Within r²SCAN+rVV10, the (11-20) facet of hexagonal mercuric fluoride (space group P63mc, no. 186) (remark: a learned potential puts a cut that couldn't be used 0.15 J/m² lower) is found to have a semi-local DFT ionization potential (IP) of 7.27 eV and a semilocal EA of 6.12 eV.
Al3O3(PO4) (space group R3m) was studied in r2SCAN, where its density ρ equals 3.34 g/cc and its cohesive energy per atom equals 6.14 eV/atom.